Calculated properties

Formula  Space group  Case  Theory  Remark  Result
reaction 3/4 Pt(s) + N2O(g) → 1/4 Pt3O4(s) + N2(g)  -  -  RPBE//rev-vdW-DF2  not checked against measurements  electronic reaction energy -0.91 eV; reaction free energy with each gas at 1 bar (200 °C) -0.86 eV; reaction free energy with each gas at 1 bar (300 °C) -0.85 eV; reaction free energy with each gas at 1 bar (400 °C) -0.83 eV
2H-AlN  -  Al vacancy defect paired with Al-site Be, in its lowest form at each charge  HSE  the spin is unsure; not checked against measurements  relaxation volume (charge 0) 2.0 Å³; slope of the formation energy with tensile biaxial strain in the (001) plane (charge 0) -5 meV/%; slope of the formation energy with tensile strain under uniaxial stress along [100] (charge 0, minimum over orientations) -3 meV/%; slope of the formation energy with tensile strain under uniaxial stress along [100] (charge 0, maximum over orientations) 0 meV/%
fluorine-terminated m-HfO₂(-111) with a F surface density of 18.3 nm⁻²  -  reaction Hf* + 4 F* + H2O(g) → Hf vacancy + HfF3(OH)(g) + HF(g) at a top Hf atom (originally bonded to 6 F; already out on the surface, 6.3 Å from its lattice site), in a rebuilt form of the surface, 1.31 nm² cell  RPBE//r2SCAN+rVV10  r2SCAN+rVV10 missed its lab check on which materials etch; the surface has many rebuilt forms, and lower ones may exist; the surface is metastable, as it has a lower form  overall reaction energy per atom removed 1.44 eV
S-substituted 2H-MoTe₂ (P63/mmc, 6.25% of the Te sublattice, 1.6×10²¹ dopants/cm³)  -  bulk layered crystal, periodic array of neutral dopants, at the undoped r2SCAN+rVV10 lattice, no spin-orbit coupling  TASK on r2SCAN+rVV10 geometries  not checked against measurements  band velocity relative to the undoped band's (corrected for the array's band folding, conduction band, at the level that one electron per dopant would reach) 0.93; spectral weight kept by the unfolded band (conduction band, at the level that one electron per dopant would reach) 76 %; share of the band on S (conduction band, at the level that one electron per dopant would reach) 0.7 %; share of the band on the replaced atom before doping (conduction band, at the level that one electron per dopant would reach) 1.0 %
non-crystalline In-Zn oxide of metal composition In:Zn = 1:1  -  O atom (bonded to 2 In and 2 Zn at 2.00 to 2.23 Å), defect-free, quenched sample 6  r²SCAN  such values missed their lab check; a learned potential made the glass  quadrupole coupling C_Q of ¹⁷O -1.50 MHz; field-gradient asymmetry η 0.83
amorphous Ga-Zn oxide (Ga:Zn = 1:5)  -  O atom (bonded to 4 Zn; 3.49 Å from the defect) at an O vacancy (charge +2; the missing O was bonded to 4 Zn; nearest metals Zn at 2.1 Å, Zn at 2.4 Å, Zn at 2.6 Å, Zn at 3.0 Å and Ga at 3.2 Å)  r²SCAN  such values missed their lab check; a learned potential made the glass; includes a lasting rearrangement of the glass  quadrupole coupling C_Q of ¹⁷O 3.09 MHz; field-gradient asymmetry η 0.24
periclase (MgO)  -  Mg-site B, net spin 0 μB at charge +1 and 1 μB at charge 0  DD-r2SCAN  from an extrapolated curve; such values missed their lab check  relaxation energy (charge 0, from the geometry of charge +1) 2.07 eV; Huang Rhys factor (charge 0, from the geometry of charge +1) 25
[TaO(C₂H₃O₂)(OH)₄]2- (solvent: water)  -  distorted octahedral, singlet, ligand bound by 1 carboxyl O; ligand, in any protonation state: acetate  ωB97M-V/SMD//B3LYP-D4 with no outer waters  -  intrinsic atomic orbital charge on Ta 1.86 e; intrinsic atomic orbital charge on the acetate ligand -0.74 e; mean intrinsic atomic orbital charge per hydroxide ligand -0.56 e; intrinsic atomic orbital charge on the oxo ligand -0.89 e; intrinsic atomic orbital charge on the most positive H 0.382 e
monoclinic Ga₂O₃  -  Ga-site Sb, charge +1, spin 1/2, on the Ga site with 6 O at a mean 2.00 Å, about Cs symmetry, nucleus: Ga with 4 O at 1.82 to 1.85 Å, 3.42 Å from the atom with the most spin, mean of 2 alike  DD-PBE0 on HSE06 geometries  this charge is never the stable one; the isotropic part lacks core polarization  isotropic ⁶⁹Ga hyperfine coupling a 62.5 MHz; axial ⁶⁹Ga hyperfine coupling b (A∥ = a + 2b) 2.57 MHz
alpha-Al2O3  R-3c  Mg on Al's site next to N on O's site, in its lowest form at each charge  r²SCAN  not checked against measurements  relaxation volume (charge 0) 7.0 Å³
Si₂CN₄  Aea2  Si-site K  DD-RSH-CAM  -  highest stable charge 3 e; lowest stable charge -3 e
W on Mo's site in a stack of monoclinic HfO2(010) between Mo(110) electrodes with 5.6 more O per nm²  -  in the electrode's outer plane at interface 1, at a site bonded to 9 Mo + 2 O, 9.4×10¹³ per cm²  LAK  one site in one model; not checked against measurements  formation energy at the electrode's Fermi level (against bcc W and bcc Mo) 0.42 eV
reactant complex of the gas-phase abstraction Rh(MeCp)(chd) + Cl → Rh(cyclo[C(CH2)CHCHCHCH])(chd) + HCl  -  doublet; chd: 1,3-cyclohexadiene  ωB97M-V//ωB97X-D3(BJ)  not checked against measurements  enthalpy at 298 K relative to the separated reactants -195.5 kJ/mol
interstitial Na near the interface of SiO2 on Si3N4  -  4.4 Å into the amorphous Si3N4 from interface 2, bonded to 4 N at charge +1, bonded to 4 N at charge -1  r²SCAN  one site in one model; a metastable level in HSE06; the same calculation in HSE06 missed its lab check  transition level above valence band of amorphous Si3N4 (+1/0) 2.14 eV; transition level above valence band of amorphous Si3N4 (0/-1) 0.99 eV
non-crystalline Ga-Zn oxide of metal composition Ga:Zn = 1:1  -  O atom (bonded to 1 Ga and 2 Zn at 1.85 to 1.89 Å), defect-free, quenched sample 3  HSE06 on r2SCAN geometries  such values missed their lab check; a learned potential made the glass  quadrupole coupling C_Q of ¹⁷O 3.71 MHz
amorphous indium gallium zinc oxide with an atomic ratio of In:Ga:Zn = 2:3:1  -  In atom (bonded to 6 O; to 5 O without the defect; 3.92 Å from the defect) at an O vacancy holding one H (charge -1; as H on metal; the missing O was bonded to 1 In, 2 Ga and 1 Zn; nearest metals Ga at 1.6 Å, Ga at 1.8 Å, Zn at 2.5 Å, In at 2.8 Å and Ga at 3.3 Å)  r²SCAN  not checked against measurements; a learned potential made the glass; metals trap two of the electrons, and in HSE06 such forms are almost never as stable as charge +1; without the cell's charged background, about 0.2 eV higher per unit of positive charge; with the core hole its sign may differ  initial-state In 1s binding-energy shift (relative to its element's mean in the defect-free film) -0.04 eV; initial-state In 1s binding-energy shift (relative to the same atom without the defect) -0.21 eV
bare Mo(110) surface  -  band of the in-plane vibration of H bonded to three Mo (the lower in wavenumber of 2 such; one mode per cell) at the reacting site after the step H2O → OH* + H* (H2O dissociates at a bond to H), 1.1 nm² cell  GGA-PBEsol  not checked against measurements; the product may have lower forms  infrared intensity (per cell, field normal to the surface) 0.2 km/mol
an extra O atom in amorphous Ni55W45  -  mean over cells, without zero-point energy  PBEsol on rescaled r2SCAN geometries  not checked against measurements; the glass itself settled at a site, which makes this unsure; a cell of the glass isn't fully settled; the settled glass's own saddles weren't calculated, which makes the barrier unsure; a most stable site has a host atom moved to another place, and a lower one may have been missed; for H in metallic glasses such barriers are mostly above the measured ones; a learned potential made the glass  activation energy of diffusion 1.93 eV
F-43m ZnSe containing 6.9×10²⁰ cm⁻³ of As_Se defects (3.12% of Se sites)  -  periodic array of neutral dopants, at the undoped r2SCAN lattice, no spin-orbit coupling  TASK on r2SCAN geometries  not checked against measurements  Fermi level below the valence band edge (undoped host with as many holes in rigid bands) 0.145 eV; density of states at the Fermi level (undoped host with as many holes in rigid bands) 7.2e+21 per eV per cm³
Ta₂C  P-3m1  Pt interstitial  RPBE on r2SCAN geometries  not checked against measurements  solution energy (against bulk Pt) 5.02 eV
unsupported (101) nanosheet comprising 6 cationic layers of t-Hf₀.₅Zr₀.₅O₂ (P42/nmc)  -  indexed on a 3.6 × 3.6 × 5.2 Å cell, Hf and Zr in alternate planes, bare, doped with 1 Zn for Hf and 1 O vacancy per 45 Å² cell, dopants in the second cation layer  r2SCAN+rVV10  this method missed its lab check; the doped film is only metastable; the doped film is only metastable with the dopants in the middle; includes a rearrangement of a face with the dopants in the middle  segregation energy from the film's middle (negative if favorable) -1.001 eV per Zn
a-HfO₂ with an areal F density of 6.7 atoms nm⁻²  -  band of the Hf-F stretch of F bonded to two Hf (3 modes per cell), 1.2 nm² cell  r2SCAN+rVV10  one small patch, and a learned potential made the glass; less sure, as it couples to atoms that were held  share of the named motion in the band 75 %
initially bare amorphous InGaZnO4, then modified (added HF: 3.4 per nm²)  -  recoil ejection of F from the surface, kick along the outward normal to the F atom, which has 1 F-In bond to the surface and lies 0.90 Å below the highest atom, 1.16 nm² cell at 0 K  r²SCAN  a learned potential made the glass  length of its F-In bond to the surface (before the kick) 2.05 Å; Bader charge of the kicked F (before the kick) -0.76 e; mean Bader charge of the In bonded to it (before the kick) 1.99 e
hydroxylated (0001) slab of wurtzite ZnO (bridging OH: 5.6 nm⁻²)  -  C atom (in C3H9Sn; bonded to 3 H and Sn; one of 3 alike) of the adsorbed product of the step O-H* + SnMe4 → O-SnMe3* + CH4, coverage 0.92 per nm²  r2SCAN ΔSCF on r2SCAN+rVV10 geometries  its lab check passed, but had no case like this; the slab has an unscreened polarization field; the slab's own field lowers the top's lines by roughly 0.2 eV against the substrate's; the product may have lower forms  core-level C 1s binding energy (from the vacuum level of the adsorbate-free surface, calibrated to one measured line) 288.29 eV
hydroxylated monoclinic ZrO₂(-111) surface (4.5 bridging OH/nm²)  -  surface Zr atom (bonded to 7 O, and to F of the adsorbate; 1.5 Å below the adsorbate-free surface's top heavy atom) beside intact adsorbed HF, coverage 0.75 per nm²  r2SCAN+rVV10  at best metastable, as a reacted form is lower  shortest bond length Zr-O 2.13 Å; longest bond length Zr-O 2.42 Å; bond length Zr-F (to the adsorbate) 2.26 Å
ordered Mg₀.₁₂₅Zn₀.₈₇₅Se  F-43m  Zn-site P, an ordered alloy, on the 24g site with 4 Se neighbours at a mean 2.46 Å  r2SCAN with HSE06 band edges  -  zero phonon line (hole capture at charge 0) 1.60 eV; relaxation energy (hole capture at charge 0) 0.83 eV; mean phonon energy (hole capture at charge 0) 12 meV; lower bound on the Huang Rhys factor (hole capture at charge 0) 70.6; classical barrier to nonradiative capture (hole capture at charge 0) 0.18 eV; emission width at 300 K (hole capture at charge 0) 0.49 eV
the reaction CH3CH2I* → CH2CH2I* + H* on Ru(0001) precovered with 0.6 cymene per nm²  -  1.59 nm² cell, cymene: p-cymene  RPBE//rev-vdW-DF2  any barrier to entering the layer is left out; the saddle is mainly another motion than the bond's breaking; a reactant or product has no intact minimum; further bonds break past the saddle  energy of the transition state relative to the gas-phase reactant -0.09 eV
SiCl₂I₂* → SiCl₂I* + I* on Co/Si-terminated CoSi₂(110)  -  -  rev-vdW-DF2  -  Si-I distance in the transition state (breaking bond) 2.97 Å; magnitude of the transition state's imaginary frequency (rigid slab) 15 cm-1; net Bader charge on the adsorbate in the transition state -0.31 e; zero-point correction to the forward barrier -0.03 eV
cubic Y2O3  Ia-3  La migration by the vacancy mechanism, path: the lowest for long-range travel, on Y's site, paired with a vacancy of Y, charge -3  GGA-PBEsol  not checked against measurements  migration barrier 2.69 eV
missing oxygen atom near the interface of o-HfO₂(100) on a-SiO₂  -  1.9 Å into the amorphous SiO2 from interface 1, total charge 0, reaction: Si-Si + H2 → Si-H + H-Si  r2SCAN+rVV10  one path at one site in one model; may include a change elsewhere in the stack; not checked against measurements  energy of the initial state relative to the neutral site alone and H2 in the gas 0.02 eV; energy of the transition state relative to the neutral site alone and H2 in the gas 2.41 eV
amorphous GeSe₂ network  -  reaction Ge-Se + H2O → Ge-OH + H-Se of one molecule with one Ge-Se bond, at one 2.41 Å bond picked for a low transition state, with the attacked Ge bonded to 4 Se, and the leaving Se to 2 Ge at an angle of 108° to the bond  PBE0-D3(BJ) on r2SCAN+rVV10 geometries  a learned potential made the glass  theoretical gap of the cell at Γ (before the molecule comes) 2.25 eV; theoretical gap of the cell at Γ (with the molecule beside it, before it reacts) 2.24 eV; theoretical gap of the cell at Γ (in the product) 2.25 eV
α-cristobalite SiO₂(101) slab bearing 4.9 single silanols (≡Si-OH) per square nanometer of surface  -  band of the bend of OH bonded to Si (mixed with the Si-O stretch of OH bonded to Si; motion of the slab's own bonds; 2 modes per cell) at the reacting site before the step O-H* + HfI4 → O-HfI3* + HI, 1.6 nm² cell  r2SCAN+rVV10  not checked against measurements  infrared intensity (per cell, field normal to the surface) 2.9 km/mol